Simulation summary

1. hafnon (HfSiO₄), vacancy-B pair (V_O–B_Si), charge 0, Cs symmetry: DFT (r2SCAN) average B–O bond length over 3 bonds to the defect B 1.394 Å, total magnetic moment (spin contribution) 1 μ_B